Simulation summary

Al3BNAs3 [P1]
functional: r2SCAN
mean atomic volume: 17.3 Å^3/atom